Computed values

H-decorated O vacancy near the interface of amorphous Al2O3 on amorphous SiO2, a-Al2O3 side of interface 1, d = 0.6 Å | HSE06 (remark: one site in one model; shallow levels aren't counted; the passivant doesn't stay bonded at the defect; includes a wider rearrangement of the stack; its depth differs with its charge) | stable charge state at the VBM of amorphous Al2O3 3 e | defect charge state with the Fermi level at the conduction band edge of amorphous Al2O3 -1 e